PBE predicts that Al4NiPt2Co (space group Pm) has a mean first-shell distance ⟨R⟩ for the Al site of 2.623 Å. PBE gives scandium aluminate (ScAlO3) (space group Cm) a mean first-shell distance ⟨R⟩ for the Al site of 1.914 Å. PBEsol gives Al2NP (space group Cm) (remark: doubtful: the result may have an error that comes from the set-up or the analysis) a mean first-shell distance ⟨R⟩ for the Al site of 2.090 Å. PBEsol gives Al6N5P (space group Cm) a mean first-shell distance ⟨R⟩ for the Al site of 1.960 Å.